Computed values

compound	space group	method	mixing energy relative to Ca3PBr3 and Ca3PCl3 in the Pm-3m structure [meV atom⁻¹]
Ca3PBr2Cl	P4/mmm	LC-ωPBE	4.478